formula, symmetry, method, calculated band gap [eV]
F₂₄Ge₄Hg₉Y₂, P3̄, r2SCAN+D4, 0.00